Compound  Space group  Case  Method  Result
Zn3MnS4  P3m1  at 300 K  r2SCAN  median heat-carrier MFP 250 nm; median group velocity of heat-carrying phonons 2.5 km s⁻¹; median τ of heat-carrying phonons 94 ps
cubic Cs2O3Pb2  I213  300 K  r2SCAN+rVV10  frequency below which phonons contribute 50% of κL in 100 nm grains 24 1/cm; frequency below which phonons contribute 90% of κL in 100 nm grains 76 1/cm
monoclinic Sn(BF4)2 (tin(II) tetrafluoroborate)  C2/m  holes  HSE06 + spin-orbit coupling  thermoelectric power (TEP) at 600 K with doping of 1e+18 per cubic centimetre 752 μV/K; thermoelectric power (TEP) at 600 K with doping of 1e+19 per cubic centimetre 554 μV/K; thermoelectric power (TEP) at 600 K with doping of 1e+20 per cubic centimetre 356 μV/K; thermoelectric power (TEP) at 600 K with doping of 1e+21 per cubic centimetre 161 μV/K
orthorhombic AlTaO4 (aluminum tantalate)  Pnc2  mobile electrons  HSE06 + spin-orbit coupling  thermoelectric power (TEP) at 600 K with doping of 1e+18 per cubic centimetre -825 μV/K; thermoelectric power (TEP) at 600 K with doping of 1e+19 per cubic centimetre -627 μV/K; thermoelectric power (TEP) at 600 K with doping of 1e+20 per cubic centimetre -428 μV/K; thermoelectric power (TEP) at 600 K with doping of 1e+21 per cubic centimetre -231 μV/K